Crystal & Case & Functional & Remark & Result \\
\hline
clean W(110) surface & inhibitor layer of p-toluidine (bound by toluidine → C7H8N* + ½ H2), 1.48 nm² supercell & RPBE//r²SCAN+rVV10 & r2SCAN+rVV10 missed its lab check on layers' densities and losses & saturation coverage θ_sat (filled until no sites remain or further molecules gain over 2.0 eV less than the first) 2.0 molecules per nm² \\
methylated amorphous SiO2 (a model of SiOCH), with 2.8 Si-CH3 and 1.4 OH per nm² & inhibitor layer of butanoic acid (bound by nPrCOOH + OH* → C4H7O2* + H2O), 1.45 nm² cell & optB88-vdW//r²SCAN+rVV10 & r2SCAN+rVV10 missed its lab check on layers' densities and losses; another form might fill its gaps; one patch of a glass that a learned potential made; the slab may have a lower form & saturation coverage θ_sat (filled until no sites remain or further molecules gain over 0.6 eV less than the first) 0.7 molecules per nm² \\
bare (001) face of TiSi2 in the C54 structure (Strukturbericht notation) & inhibitor layer of butanal (bound by butanal → C4H7O* + H*), 1.57 nm² supercell & RPBE//r²SCAN+rVV10 & r2SCAN+rVV10 missed its lab check on layers' densities and losses; the slab has a lower form & saturation coverage θ_sat (filled until no sites remain or further molecules gain over 1.4 eV less than the first) 3.2 molecules per nm² \\
clean Mo(110) surface & inhibitor layer of 3-hexyne (bound by hexyne → C6H9* + ½ H2), 1.54 nm² supercell & optB88-vdW//r²SCAN+rVV10 & r2SCAN+rVV10 missed its lab check on layers' densities and losses & saturation coverage θ_sat (filled until no sites remain or further molecules gain over 2.0 eV less than the first) 3.3 molecules per nm² \\
amorphous Al2O3 with 7.2 OH per 100 Å² of surface & inhibitor layer of 1,3-dimethylimidazol-2-ylidene (bound by IMe → IMe*), 1.11 nm² supercell & r²SCAN+rVV10 & this method missed its lab check on layers' densities and losses; one more molecule would fit; one patch of a glass that a learned potential made; the slab has a lower form & saturation coverage θ_sat (filled until no sites remain or further molecules gain over 0.5 eV less than the first) 0.9 molecules per nm² \\
amorphous HfO2 with 6.7 OH per 100 Å² of surface & inhibitor layer of pentanenitrile (bound by BuCN + H* → C5H10N*), 1.19 nm² supercell & ωB97M-V//r²SCAN+rVV10 & r2SCAN+rVV10 missed its lab check on layers' densities and losses; one patch of a glass that a learned potential made; this layer may not form & saturation coverage θ_sat (filled until no sites remain or further molecules gain over 0.5 eV less than the first) 3.3 molecules per nm² \\
clean Ru(0001) surface & inhibitor layer of phenol (bound by phenol → C6H5O* + ½ H2), 1.57 nm² supercell & RPBE//r²SCAN+rVV10 & r2SCAN+rVV10 missed its lab check on layers' densities and losses & saturation coverage θ_sat (filled until no sites remain or further molecules gain over 2.0 eV less than the first) 3.2 molecules per nm² \\
model native oxide of Cu: Cu2O(100), bridging OH coverage 5.6 per nm² & inhibitor layer of bis(dimethylamino)dimethylsilane (bound by SiMe2(NMe2)2 + H* → SiC4H12N* + C2H7N), 1.43 nm² supercell & HSE06-D3(BJ)//r²SCAN+rVV10 & r2SCAN+rVV10 missed its lab check on layers' densities and losses & saturation coverage θ_sat (filled until no sites remain or further molecules gain over 0.5 eV less than the first) 1.4 molecules per nm² \\
native oxide of tungsten, modeled as amorphous WO3 with 4.1 OH per nm² & inhibitor layer of acetylacetone (enol) (bound by Hacac → C5H7O2* + H*), 1.46 nm² supercell & rev-vdW-DF2//r²SCAN+rVV10 & r2SCAN+rVV10 missed its lab check on layers' densities and losses; one more molecule would fit; one patch of a glass that a learned potential made; this layer may not form & saturation coverage θ_sat (filled until no sites remain or further molecules gain over 0.5 eV less than the first) 0.7 molecules per nm² \\
amorphous Ta2O5 with 4.7 OH per 100 Å² of surface & inhibitor layer of (dimethylamino)trimethylsilane (bound by SiMe3(NMe2) + H* → SiC3H9* + C2H7N), 1.27 nm² supercell & rev-vdW-DF2//r²SCAN+rVV10 & r2SCAN+rVV10 missed its lab check on layers' densities and losses; one patch of a glass that a learned potential made; the slab has a lower form & saturation coverage θ_sat (filled until no sites remain or further molecules gain over 0.9 eV less than the first) 3.9 molecules per nm² \\
bare TiN(100) slab & inhibitor layer of butanethiol (bound by BuSH → C4H9S* + ½ H2), 1.78 nm² supercell & RPBE//r²SCAN+rVV10 & r2SCAN+rVV10 missed its lab check on layers' densities and losses; its electronic state is in doubt & saturation coverage θ_sat (filled until no sites remain or further molecules gain over 0.7 eV less than the first) 4.5 molecules per nm² \\
bare NiAl(110) slab & inhibitor layer of aniline (bound by aniline → C6H6N* + ½ H2), 0.92 nm² supercell & r²SCAN+rVV10 & this method missed its lab check on layers' densities and losses & saturation coverage θ_sat (filled until no sites remain or further molecules gain over 0.5 eV less than the first) 4.3 molecules per nm² \\
clean Cu(111) surface & inhibitor layer of imidazole (bound by imidazole → C3H3N2* + ½ H2), 1.48 nm² supercell & optB88-vdW//r²SCAN+rVV10 & r2SCAN+rVV10 missed its lab check on layers' densities and losses & saturation coverage θ_sat (filled until no sites remain or further molecules gain over 0.5 eV less than the first) 6.1 molecules per nm² \\
wurtzite CoO(0001) with 5.7 bridging OH per nm² (a model of cobalt's native oxide) & inhibitor layer of (dimethylamino)trimethylsilane (bound by SiMe3(NMe2) + H* → SiC3H9* + C2H7N), 1.40 nm² cell & r²SCAN+rVV10 & this method missed its lab check on layers' densities and losses; this layer may not form & saturation coverage θ_sat (filled until no sites remain or further molecules gain over 0.5 eV less than the first) 2.8 molecules per nm² \\
a-Si3N4 with an areal density of 4.3 per nm² for NH2 and 4.3 per nm² for NH & inhibitor layer of pyrrole (bound by pyrrole → C4H4N* + H*, opening a bond of the surface), 1.16 nm² supercell & r²SCAN+rVV10 & this method missed its lab check on layers' densities and losses; one more molecule would fit; one patch of a glass that a learned potential made; sensitive to the site; the slab has a lower form; this layer may not form & saturation coverage θ_sat (filled until no sites remain or further molecules gain over 1.4 eV less than the first) 1.7 molecules per nm² \\
bare Co(0001) & inhibitor layer of aniline (bound by aniline → C6H6N* + ½ H2), 1.47 nm² cell & r²SCAN+rVV10 & this method missed its lab check on layers' densities and losses & saturation coverage θ_sat (filled until no sites remain or further molecules gain over 1.2 eV less than the first) 2.0 molecules per nm² \\
a-MoO3 with 4.1 OH/nm² (Mo native oxide model) & inhibitor layer of trimethoxy(propyl)silane (bound by Si(nPr)(OMe)3 → SiC5H13O2* + CH3O*), 1.46 nm² supercell & ωB97M-V//r²SCAN+rVV10 & r2SCAN+rVV10 missed its lab check on layers' densities and losses; not fully relaxed; one patch of a glass that a learned potential made; the reference surface relaxed to a lower form & saturation coverage θ_sat (filled until no sites remain or further molecules gain over 0.5 eV less than the first) 1.4 molecules per nm² \\
Si(100)-(2×1):H with one H per dimer atom & inhibitor layer of aniline (bound by aniline → C6H6N* + H*, opening a bond of the surface), 1.18 nm² supercell & optB88-vdW//r²SCAN+rVV10 & r2SCAN+rVV10 missed its lab check on layers' densities and losses; this layer may not form & saturation coverage θ_sat (filled until no sites remain or further molecules gain over 0.5 eV less than the first) 3.4 molecules per nm² \\